Computed values

When monoclinic Sr₂LaTaO₆ (space group C2/m, monoclinic) is calculated with r²SCAN, the mean Sr–neighbor distance (5 nearest neighbors) is 2.566 Å.